First-principles data

monoclinic HfO2 [P21/c], Ru on Hf's site, charge -1, spin 1/2, about C1 symmetry, nucleus: Ru with 6 O at 1.99 to 2.23 Å, part of the defect and with the most spin
functional: DD-PBE0 on HSE06 geometries
remark: not checked against measurements; the sign means little, as η is near 1
quadrupole coupling eQVzz/h of ¹⁰¹Ru: 140 MHz